First-principles data

With HSE06, we obtain for N on the O site adjacent to the O vacancy in rhombohedral LaAlO3 [R-3c] (in its lowest form at each charge) (remark: rough, as the host's stress is far from linear; not checked against measurements) a pressure coefficient of ε(0/-1) − E_V of 1 meV/GPa and a pressure dependence of the (0/-1) level depth below E_C, d(E_C − E_T)/dP of -10 meV/GPa.